Within HSE06, the complex formed by N at the O position and Sr at the Hf position in monoclinic HfO2 is found to have a binding energy (N_O⁴⁺ + Sr_Hf²⁻ → (N_O–Sr_Hf)²⁺, energy cost of separating the pair) of 2.89 eV, a binding energy (N_O⁺ + Sr_Hf²⁻ → (N_O–Sr_Hf)⁻, energy cost of separating the pair) of 1.18 eV and a binding energy (N_O⁻ + Sr_Hf²⁻ → (N_O–Sr_Hf)³⁻, energy cost of separating the pair) of -0.82 eV.
The complex formed by a substitutional As impurity and a substitutional As impurity in c-Si was studied in r2SCAN, where its binding energy (As_Si⁺ + As_Si⁺ → (As_Si–As_Si)²⁺, energy cost of separating the pair) equals -0.70 eV.